Computed values

compound  space group  functional  heat of formation [eV per atom]
BiSe3Te  P2_1/m, no. 11  r2SCAN+rVV10  -0.10